crystal  symmetry  theory  result
BaCaGe  Pnma  r2SCAN  Ca quadrupolar coupling constant C_Q (absolute value) 0.329 MHz; highest Ca NQR frequency 0.070 MHz; EFG tensor eigenvalue V_zz for Ge 1.42 ×10²¹ V/m²; quadrupole asymmetry parameter for germanium 0.09; Ge quadrupolar coupling constant C_Q (absolute value) 6.72 MHz; highest Ge NQR frequency 1.12 MHz
rhombohedral titanium palladium carbide Ti2PdC  R-3m  r2SCAN  Pd quadrupolar coupling constant C_Q (absolute value) 126 MHz; highest Pd NQR frequency 37.9 MHz; EFG tensor eigenvalue V_zz for C 0.18 ×10²¹ V/m²; quadrupole asymmetry parameter for carbon 0.00
tetragonal intermetallic BaMg4In8  I4/mmm  r2SCAN  Mg quadrupolar coupling constant C_Q (absolute value) 1.37 MHz; highest Mg NQR frequency 0.404 MHz
orthorhombic intermetallic NbPdPt6  Fmmm  r2SCAN  Pd quadrupolar coupling constant C_Q (absolute value) 129 MHz; highest Pd NQR frequency 38.0 MHz
C13H11NO5S  P-1  r2SCAN+rVV10  S quadrupolar coupling constant C_Q (absolute value) 33.2 MHz; highest S NQR frequency 19.0 MHz
trigonal Zn2EuSrO2S2  P3m1  r2SCAN  Eu quadrupolar coupling constant C_Q (absolute value) 417 MHz; highest Eu NQR frequency 125 MHz
trigonal CaLiSbCl6  P-31c  r2SCAN+rVV10  Ca quadrupolar coupling constant C_Q (absolute value) 0.473 MHz; highest Ca NQR frequency 0.101 MHz; EFG tensor eigenvalue V_zz for Sb -0.41 ×10²¹ V/m²; quadrupole asymmetry parameter for antimony 0.00; Sb quadrupolar coupling constant C_Q (absolute value) 5.37 MHz; highest Sb NQR frequency 1.61 MHz
BaInGa2  Pnma  r2SCAN  In quadrupolar coupling constant C_Q (absolute value) 71.3 MHz; highest In NQR frequency 11.6 MHz
triclinic C17H13CuIN3S  P-1  r2SCAN+rVV10  S quadrupolar coupling constant C_Q (absolute value) 32.0 MHz; highest S NQR frequency 16.2 MHz; EFG tensor eigenvalue V_zz for I 19.9 ×10²¹ V/m²; quadrupole asymmetry parameter for iodine 0.27; I quadrupolar coupling constant C_Q (absolute value) 332 MHz; highest I NQR frequency 98.1 MHz
tetragonal ordered Rb0.5K0.5NaTe  P4mm  r2SCAN+rVV10  K quadrupolar coupling constant C_Q (absolute value) 0.674 MHz; highest K NQR frequency 0.337 MHz; EFG tensor eigenvalue V_zz for Na -0.014 ×10²¹ V/m²; quadrupole asymmetry parameter for sodium 0.88; Na quadrupolar coupling constant C_Q (absolute value) 0.036 MHz; highest Na NQR frequency 0.020 MHz
triclinic lanthanum cobalt ruthenium oxide La2CoRuO8  P-1  r2SCAN+U  Co quadrupolar coupling constant C_Q (absolute value) 78.0 MHz; highest Co NQR frequency 15.3 MHz; EFG tensor eigenvalue V_zz for Ru 11.0 ×10²¹ V/m²; quadrupole asymmetry parameter for ruthenium 0.38; Ru quadrupolar coupling constant C_Q (absolute value) 123 MHz; highest Ru NQR frequency 35.8 MHz
triclinic PdC10N2H10Cl2  P-1  r2SCAN+rVV10  Cl quadrupolar coupling constant C_Q (absolute value) 36.3 MHz; highest Cl NQR frequency 18.2 MHz
monoclinic SnMnCu2Se3S  Cm  r2SCAN  S quadrupolar coupling constant C_Q (absolute value) 17.6 MHz; highest S NQR frequency 8.81 MHz
monoclinic cesium barium thorium selenide Cs2BaThSe4  P2/m  r2SCAN+rVV10  Th quadrupolar coupling constant C_Q (absolute value) 1471 MHz; highest Th NQR frequency 394 MHz
orthorhombic intermetallic PdCuAg2  Pmma  r2SCAN  Cu quadrupolar coupling constant C_Q (absolute value) 5.85 MHz; highest Cu NQR frequency 3.35 MHz
rhombohedral strontium zirconium antimonide SrZrSb2  R-3m  r2SCAN+rVV10  Zr quadrupolar coupling constant C_Q (absolute value) 11.4 MHz; highest Zr NQR frequency 3.43 MHz; EFG tensor eigenvalue V_zz for Sb -3.38 ×10²¹ V/m²; quadrupole asymmetry parameter for antimony 0.00; Sb quadrupolar coupling constant C_Q (absolute value) 44.4 MHz; highest Sb NQR frequency 13.3 MHz
rhombohedral potassium gold sulfide K3AuS2  R-3c  r2SCAN+rVV10  S quadrupolar coupling constant C_Q (absolute value) 17.3 MHz; highest S NQR frequency 8.64 MHz
triclinic potassium cobalt iron bromide KCoFe2Br8  P1  r2SCAN+U+rVV10  Co quadrupolar coupling constant C_Q (absolute value) 78.5 MHz; highest Co NQR frequency 16.8 MHz
tetragonal Sc4Sb2N  I4/mmm  r2SCAN  N quadrupolar coupling constant C_Q (absolute value) 1.31 MHz; highest N NQR frequency 0.984 MHz
orthorhombic potassium sodium thallium arsenide K2NaTlAs2  Ibam  r2SCAN+rVV10  As quadrupolar coupling constant C_Q (absolute value) 150 MHz; highest As NQR frequency 75.0 MHz
tetragonal Cu3Sr2O4I2  I4/mmm  r2SCAN+U  O quadrupolar coupling constant C_Q (absolute value) 5.06 MHz; highest O NQR frequency 1.41 MHz; EFG tensor eigenvalue V_zz for I 12.1 ×10²¹ V/m²; quadrupole asymmetry parameter for iodine 0.00; I quadrupolar coupling constant C_Q (absolute value) 201 MHz; highest I NQR frequency 60.4 MHz
monoclinic niobium chromium silicide NbCrSi4  C2/m  r2SCAN  Cr quadrupolar coupling constant C_Q (absolute value) 8.30 MHz; highest Cr NQR frequency 4.42 MHz
monoclinic CuLu2B4O10  P2_1/c  r2SCAN+U  Cu quadrupolar coupling constant C_Q (absolute value) 93.0 MHz; highest Cu NQR frequency 48.5 MHz
alpha-domeykite (tricopper arsenide)  -  r2SCAN  As quadrupolar coupling constant C_Q (absolute value) 39.5 MHz; highest As NQR frequency 19.8 MHz